Computed values

r2SCAN predicts that Ca3Mg4Pd4 (space group Immm) has a reflectivity for light of wavelength 450 nm of 55 %, a reflectivity for light of wavelength 550 nm of 69 %, a reflectivity for light of wavelength 633 nm of 73 % and a reflectivity for light of wavelength 650 nm of 74 %.

r2SCAN predicts that CaNiPdAl5 (space group Imm2) has a reflectivity for light of wavelength 450 nm of 57 %, a reflectivity for light of wavelength 550 nm of 53 %, a reflectivity for light of wavelength 633 nm of 54 % and a reflectivity for light of wavelength 650 nm of 55 %.

r2SCAN gives Sc2Ga3Al (space group Fmmm) a reflectivity for light of wavelength 450 nm of 55 %, a reflectivity for light of wavelength 550 nm of 51 %, a reflectivity for light of wavelength 633 nm of 55 % and a reflectivity for light of wavelength 650 nm of 55 %.

r2SCAN gives ScTa2Ru (space group Immm) a reflectivity for light of wavelength 450 nm of 57 %, a reflectivity for light of wavelength 550 nm of 58 %, a reflectivity for light of wavelength 633 nm of 55 % and a reflectivity for light of wavelength 650 nm of 55 %.

r2SCAN predicts that Ca2ZnIn2 (space group C2/m) has a reflectivity for light of wavelength 450 nm of 52 %, a reflectivity for light of wavelength 550 nm of 59 %, a reflectivity for light of wavelength 633 nm of 61 % and a reflectivity for light of wavelength 650 nm of 62 %.

r²SCAN+rVV10 gives YMg2Bi2 (space group P-3m1) a reflectivity for light of wavelength 450 nm of 39 %, a reflectivity for light of wavelength 550 nm of 40 %, a reflectivity for light of wavelength 633 nm of 39 % and a reflectivity for light of wavelength 650 nm of 39 %.

r2SCAN predicts that Zr8C3N4 (space group C2/m) has a reflectivity for light of wavelength 450 nm of 38 %, a reflectivity for light of wavelength 550 nm of 53 %, a reflectivity for light of wavelength 633 nm of 53 % and a reflectivity for light of wavelength 650 nm of 54 %.

r2SCAN gives Sc2PtGe (space group P21/m) a reflectivity for light of wavelength 450 nm of 43 %, a reflectivity for light of wavelength 550 nm of 51 %, a reflectivity for light of wavelength 633 nm of 53 % and a reflectivity for light of wavelength 650 nm of 54 %.

r2SCAN predicts that CrNi6In (space group P4/mmm) has a reflectivity for light of wavelength 450 nm of 62 %, a reflectivity for light of wavelength 550 nm of 68 %, a reflectivity for light of wavelength 633 nm of 71 % and a reflectivity for light of wavelength 650 nm of 70 %.

r2SCAN gives CrAg8 (space group I4/mmm) a reflectivity for light of wavelength 450 nm of 74 %, a reflectivity for light of wavelength 550 nm of 77 %, a reflectivity for light of wavelength 633 nm of 83 % and a reflectivity for light of wavelength 650 nm of 84 %.

r2SCAN gives Ag5ZnGa2 (space group Immm) a reflectivity for light of wavelength 450 nm of 74 %, a reflectivity for light of wavelength 550 nm of 76 %, a reflectivity for light of wavelength 633 nm of 77 % and a reflectivity for light of wavelength 650 nm of 77 %.

r2SCAN predicts that Ag8Zn2In (space group C2/m) has a reflectivity for light of wavelength 450 nm of 67 %, a reflectivity for light of wavelength 550 nm of 74 %, a reflectivity for light of wavelength 633 nm of 86 % and a reflectivity for light of wavelength 650 nm of 87 %.

r2SCAN gives Ca3AgGa2 (space group P4/mmm) a reflectivity for light of wavelength 450 nm of 51 %, a reflectivity for light of wavelength 550 nm of 66 %, a reflectivity for light of wavelength 633 nm of 71 % and a reflectivity for light of wavelength 650 nm of 72 %.

r2SCAN predicts that CaNi3Si2 (space group C2/m) has a reflectivity for light of wavelength 450 nm of 49 %, a reflectivity for light of wavelength 550 nm of 57 %, a reflectivity for light of wavelength 633 nm of 62 % and a reflectivity for light of wavelength 650 nm of 63 %.

r2SCAN predicts that Au4AlSn (space group C2/m) has a reflectivity for light of wavelength 450 nm of 68 %, a reflectivity for light of wavelength 550 nm of 71 %, a reflectivity for light of wavelength 633 nm of 72 % and a reflectivity for light of wavelength 650 nm of 72 %.

r2SCAN gives YZrSi2 (space group Amm2) a reflectivity for light of wavelength 450 nm of 45 %, a reflectivity for light of wavelength 550 nm of 43 %, a reflectivity for light of wavelength 633 nm of 45 % and a reflectivity for light of wavelength 650 nm of 45 %.

r2SCAN predicts that Ba4Nb4O11 (space group P4/mmm) has a reflectivity for light of wavelength 450 nm of 16 %, a reflectivity for light of wavelength 550 nm of 29 %, a reflectivity for light of wavelength 633 nm of 46 % and a reflectivity for light of wavelength 650 nm of 51 %.

r2SCAN gives Zr8O3N2 (space group C2/m) a reflectivity for light of wavelength 450 nm of 45 %, a reflectivity for light of wavelength 550 nm of 46 %, a reflectivity for light of wavelength 633 nm of 47 % and a reflectivity for light of wavelength 650 nm of 47 %.

r2SCAN gives Ca3Pd3In (space group Cmcm) a reflectivity for light of wavelength 450 nm of 45 %, a reflectivity for light of wavelength 550 nm of 48 %, a reflectivity for light of wavelength 633 nm of 64 % and a reflectivity for light of wavelength 650 nm of 66 %.

r2SCAN predicts that BaZnGa2Sn (space group Imm2) has a reflectivity for light of wavelength 450 nm of 60 %, a reflectivity for light of wavelength 550 nm of 57 %, a reflectivity for light of wavelength 633 nm of 57 % and a reflectivity for light of wavelength 650 nm of 57 %.

r2SCAN gives NpIr2 (space group Fd-3m) a reflectivity for light of wavelength 450 nm of 60 %, a reflectivity for light of wavelength 550 nm of 61 %, a reflectivity for light of wavelength 633 nm of 66 % and a reflectivity for light of wavelength 650 nm of 66 %.

r2SCAN predicts that Mn3Ni (space group P6_3/mmc) has a reflectivity for light of wavelength 450 nm of 57 %, a reflectivity for light of wavelength 550 nm of 54 %, a reflectivity for light of wavelength 633 nm of 56 % and a reflectivity for light of wavelength 650 nm of 56 %.

r2SCAN predicts that Ta3W2Mo (space group Cmmm) has a reflectivity for light of wavelength 450 nm of 49 %, a reflectivity for light of wavelength 550 nm of 48 %, a reflectivity for light of wavelength 633 nm of 54 % and a reflectivity for light of wavelength 650 nm of 56 %.

r2SCAN predicts that Ta8Nb2Al (space group P-1) has a reflectivity for light of wavelength 450 nm of 48 %, a reflectivity for light of wavelength 550 nm of 54 %, a reflectivity for light of wavelength 633 nm of 61 % and a reflectivity for light of wavelength 650 nm of 62 %.

r2SCAN predicts that Hf6PtAs2 (space group P-62m) has a reflectivity for light of wavelength 450 nm of 51 %, a reflectivity for light of wavelength 550 nm of 54 %, a reflectivity for light of wavelength 633 nm of 58 % and a reflectivity for light of wavelength 650 nm of 59 %.

r2SCAN gives NbVMn2 (space group P4/mmm) a reflectivity for light of wavelength 450 nm of 49 %, a reflectivity for light of wavelength 550 nm of 47 %, a reflectivity for light of wavelength 633 nm of 48 % and a reflectivity for light of wavelength 650 nm of 48 %.

r2SCAN gives W3Mo (space group R-3m) a reflectivity for light of wavelength 450 nm of 53 %, a reflectivity for light of wavelength 550 nm of 57 %, a reflectivity for light of wavelength 633 nm of 56 % and a reflectivity for light of wavelength 650 nm of 55 %.

r2SCAN gives ScAuGe (space group P6_3mc) a reflectivity for light of wavelength 450 nm of 56 %, a reflectivity for light of wavelength 550 nm of 53 %, a reflectivity for light of wavelength 633 nm of 51 % and a reflectivity for light of wavelength 650 nm of 51 %.

r2SCAN gives Ca2Pd3GeSi4 (space group P-4m2) a reflectivity for light of wavelength 450 nm of 47 %, a reflectivity for light of wavelength 550 nm of 53 %, a reflectivity for light of wavelength 633 nm of 57 % and a reflectivity for light of wavelength 650 nm of 56 %.

r2SCAN predicts that HoWC2 (space group Pnma) has a reflectivity for light of wavelength 450 nm of 44 %, a reflectivity for light of wavelength 550 nm of 47 %, a reflectivity for light of wavelength 633 nm of 48 % and a reflectivity for light of wavelength 650 nm of 49 %.

r2SCAN predicts that LaNiPdAl5 (space group Imm2) has a reflectivity for light of wavelength 450 nm of 55 %, a reflectivity for light of wavelength 550 nm of 58 %, a reflectivity for light of wavelength 633 nm of 54 % and a reflectivity for light of wavelength 650 nm of 53 %.

r2SCAN gives MgRh3B (space group Imm2) a reflectivity for light of wavelength 450 nm of 61 %, a reflectivity for light of wavelength 550 nm of 64 %, a reflectivity for light of wavelength 633 nm of 63 % and a reflectivity for light of wavelength 650 nm of 64 %.